Calculated properties

crystal, system, theory, remark, result
bare (111)-oriented iridium surface, "ordered monolayer of the amine C10H6F17N (R-NH2 → RNH2*, R = 1H,1H,2H,2H-perfluorodecyl), grafting density 2.24 molecules/nm², 1 per simulation cell", optB88-vdW on rev-vdW-DF2 geometries, this kind of calculation missed its lab check; such changes were mostly too negative; noisy by about 0.05 eV, work function shift ΔΦ on coating -1.35 eV
bare (110)-oriented molybdenum surface, "C atom (bonded to 3 H and C; C-C 1.52 Å) of intact adsorbed Ru(EtCp)2, θ = 0.89 nm⁻²", r2SCAN ΔSCF on r2SCAN+rVV10 geometries, "not checked against measurements; partly dissociated, with a bond stretched by over 18%", "core-level C 1s binding-energy shift (relative to C bonded to 3 H and C in gaseous Ru(EtCp)2, after adding the adsorbate-free surface's work function) -0.69 eV; initial-state part of the C 1s shift (relative to C bonded to 3 H and C in gaseous Ru(EtCp)2, after adding the adsorbate-free surface's work function) 1.22 eV; final-state (screening) part of the C 1s shift (relative to C bonded to 3 H and C in gaseous Ru(EtCp)2, after adding the adsorbate-free surface's work function) -1.91 eV"